With DFT (r2SCAN), we obtain for antipolar orthorhombic Pbca HfO2 with a holmium cation fraction of 18.8% and a compensating oxygen-vacancy concentration of 4.69% of O sites (stress-free, one quasi-random Hf26Ho6O61 cell) (remark: not checked against measurements; a more distorted form of the stress-free antipolar phase is lower) a shortest cell edge in the pseudocubic setting of 5.084 Å, a middle pseudocubic lattice parameter of 5.134 Å and a longest pseudocubic lattice constant of 5.253 Å.

With r²SCAN+rVV10, we obtain for the band of the rock of CH3 bonded to Si (the highest in wavenumber of 3 such; 3 modes per cell) at the reacting site before the step O-SiMe3* + GaMe3 → O-GaMe2* + SiMe4 (earlier: SiMe3(NMe2) binds at O-H and loses NMe2 as HNMe2) on (101)-oriented alpha-cristobalite SiO2 with 4.9 Q3 Si-OH surface sites per nm² (1.6 nm² cell) (remark: such values missed their lab check in r2SCAN+rVV10) a harmonic vibrational frequency (intensity-weighted average) of 857 1/cm and an ω_harm (D in place of H) of 751 1/cm.

With DFT (r2SCAN), we obtain for a nearest-neighbor Ta_Hf–N_O pair in monoclinic HfO2 in P21/c, #14 (on the O site with 3 Hf neighbours at a mean 2.08 Å, net spin 1 μB at charge +3 and 0 μB at charge +2, in a metastable form at charge +3) (remark: one charge is never the lowest (negative U); the pair isn't bound at some charges; such values missed their lab check) an effective phonon energy ħΩ in charge state +3, along the +3/+2 configuration coordinate of 33 meV, a Franck–Condon relaxation energy in charge state +2 after a vertical transition from charge state +3 of 1.22 eV, a S (q = +2, from the q = +3 geometry) of 31, an effective phonon energy ħΩ in charge state +2, along the +3/+2 configuration coordinate of 34 meV and a photoluminescence linewidth at 0 K for recombination of a conduction-band electron with the defect in charge state +3 of 0.55 eV.

Calculations on the reaction Ge-Se + HF → Ge-F + H-Se of one molecule with one Ge-Se bond in amorphous GeSe (at one 2.37 Å bond picked for a low transition state, with the attacked Ge bonded to 2 Se and 2 Ge, and the leaving Se to 2 Ge at an angle of 113° to the bond) with r²SCAN+rVV10 (remark: this method missed its lab check on reaction energies; a learned potential made the glass; the attacked bond doesn't fully break) yield an E(product) − E(empty glass) − E(free molecule) of 0.11 eV.

Calculations on an ordered monolayer of the phosphonic acid C6H6F9O3P (R-PO(OH)2 → RPO3H* + H*, R = 1H,1H,2H,2H-perfluorohexyl, H* on a surface anion) on adsorbate-free rutile-type SnO2(110) (2.33 molecules per nm², 1 per cell) with r²SCAN+rVV10 on rev-vdW-DF2 geometries (remark: not checked against measurements; sensitive to the slab's thickness; protons moved, so the layer isn't quite the equation's product) yield a grafting energy per molecule from the vapour onto the ungrafted surface (favourable when negative) of -4.81 eV.

With HSE06 ΔSCF on r²SCAN geometries, we obtain for an In atom (with a share of the trapped electrons; neighbours O at 2.06, 2.14, 2.26 and 2.35 Å; nearest metal Ga at 2.60 Å; 3.8 Å from the defect) at interstitial H (charge -1; as a hydroxyl; nearest metals Zn at 2.3 Å, Zn at 2.4 Å, Zn at 2.6 Å, Ga at 2.8 Å and Ga at 3.5 Å) in amorphous In-Ga-Zn oxide (In:Ga:Zn = 1:2:1) (remark: not checked against measurements; a learned potential made the glass; metals trap two of the electrons, and in HSE06 such forms are almost never as stable as charge +1; includes a lasting rearrangement of the glass; without the cell's charged background, about 0.2 eV higher per unit of positive charge) a ΔEB(In 3d) with respect to the pristine-film In average of -0.29 eV.

Calculations on initially bare GaN(10-10), after replacing 2 N by 3 O at 3.0 places per nm² (0.99 nm² cell) with HSE06//r²SCAN+rVV10 yield a vacuum level shift relative to the unmodified surface, referenced to the electrostatic potential deep in the slab of 1.57 eV.

With DD-PBE0 on HSE06 geometries, we obtain for the Os_Zn defect in ZnO (charge +1, spin 3/2, about Cs symmetry, nucleus: Os with 5 O at 1.96 to 2.25 Å, part of the defect and with the most spin) (remark: the ground state is unsure) a Voronoi atomic spin population ρ of 2.193 electrons.

With r²SCAN+rVV10//rev-vdW-DF2, we obtain for AlH(CH3)2 adsorbed on Al-terminated Al3Ti(110) precovered with 3.6 N(CH3)2 per nm² (1.4 nm² cell) (remark: the same calculation in rev-vdW-DF2 missed its lab check on clean surfaces; the layer rearranges into a higher form than its reference, and a lower one may exist; an adsorbed state may be short-lived; it may split as it lands; it binds differently on the clean surface) a change in adsorption energy relative to the clean surface (positive = weaker binding) of 0.43 eV.

Calculations on Mn_4/β-Si3N4(10-10) with surface NH2 and NH densities of 4.5 and 4.5 nm⁻², respectively (lowest flat-lying form) with r²SCAN+rVV10 (remark: the flat form isn't level) yield a shortest intracluster Mn–Mn distance of 2.55 Å, a d_min to surface N of 2.23 Å, a net Bader charge of the cluster of 0.21 e, a cluster-projected net spin moment, Hirshfeld scheme of 7.9 μB and an energy to detach the cluster from the support with its shape held frozen (positive if bound) of 2.68 eV.

With r²SCAN on HSE06 geometries, we obtain for Mg on Si's site next to vanadium (V, which isn't a vacancy) on Si's site in 4H-SiC in P63mc (4H polytype, charge +1, spin 1, on the hexagonal site of Si and the quasi-cubic site of Si, about Cs symmetry) (remark: such values missed their lab check; not corrected for spin contamination) a DSS of 1399 MHz and a magnitude of the zero-field splitting parameter E (spin-spin contribution only) of 206 MHz.

With r²SCAN+rVV10, we obtain for a surface O atom (bonded to Al, and to Hf of the adsorbate; level with the adsorbate-free surface's top heavy atom) beside reacted Hf(NMe2)4 (split into C6H18HfN3 (on O) and C2H7N (with H from the slab, with no bond to the surface)) on AlN(10-10), with one OH on each top Al and one H on each top N (coverage 1.08 per nm²) (remark: the surface is metastable, as it has a lower form; other products may be lower) an oxygen–aluminum bond length of 1.70 Å and a surface–adsorbate O–Hf bond length of 2.02 Å.

With hybrid DFT (HSE06), we obtain for wurtzite ZnO with Ce on 4.17% of the cation sites and compensating vacancies on 4.17% of the cation sites (stress-free, one quasi-random Zn44Ce2O48 cell) (remark: not checked against measurements) an a-axis length of 3.243 Å and a lattice constant c of 5.253 Å.

Calculations on CH3CH2I* dissociation to CH2CH2I* + H* on CO/Ir(111) with 7.8 CO species/nm² (1.03 nm² cell) with RPBE//rev-vdW-DF2 (remark: the barrier may be too high, as the path starts above the reactants' lowest state; the layer rearranges into a higher form than its reference, and a lower one may exist) yield an apparent activation barrier, referenced to the gas-phase reactant of 3.01 eV and a change in transition-state energy from the clean surface, with both energies relative to the gas of 2.88 eV.

Calculations on the gas-phase oxidative addition of CH3CH2I to CoH(PF3)3 to form CoH(C2H5)I(PF3)3 with transition-state theory with Eckart tunneling on PBE0-D3(BJ)//ωB97X-D3(BJ) (remark: the same calculation in ωB97M-V missed its lab check on rates; may be far slower at low pressure; backside and radical paths weren't searched) yield a log₁₀ of the rate coefficient in cm³ molecule⁻¹ s⁻¹ at 100 °C in the high-pressure limit of -21.1, a log₁₀ of the rate coefficient in cm³ molecule⁻¹ s⁻¹ at 200 °C in the high-pressure limit of -20.0, a log₁₀ of the rate coefficient in cm³ molecule⁻¹ s⁻¹ at 300 °C in the high-pressure limit of -19.2 and a log₁₀ of the rate coefficient in cm³ molecule⁻¹ s⁻¹ at 400 °C in the high-pressure limit of -18.7.

Calculations on a Ga atom (bonded to 4 O; 3.88 Å from the defect) at an O vacancy with one H 3.6 Å away (charge -1; as H on metal; the missing O was bonded to 3 In and 1 Ga; the metals nearest to the vacant site are Zn at 1.5 Å, Ga at 1.6 Å, In at 2.5 Å, Zn at 2.8 Å and Zn at 3.5 Å) in amorphous In-Ga-Zn oxide (In:Ga:Zn = 3:1:2) with LAK on r²SCAN geometries (remark: such values missed their lab check; a learned potential made the glass; it may ionize in a larger cell; metals trap two of the electrons, and in HSE06 such forms are almost never as stable as charge +1) yield a ⁷¹Ga C_Q of 12.1 MHz.